Simulation summary

Mg2PdH4 (No. 139) by SOGGA11 → atomic volume 9.4 A^3/atom